At the PBEsol+DMFT level, C3Nb2Ti2 (space group C2/m, No. 12) shows a calculated bandgap energy of 0.0 eV.